| crystal | case | theory | remark | C_Q(¹⁷O) [MHz] |
|---|---|---|---|---|
| a-InGaZnO₄ obtained at a quenching rate of 3 K ps⁻¹ | O atom (bonded to 2 In and 1 Ga at 1.83 to 2.20 Å), defect-free, melt-quenched sample 1 | HSE06 on r2SCAN geometries | such values missed their lab check; a learned potential made the glass | -5.29 |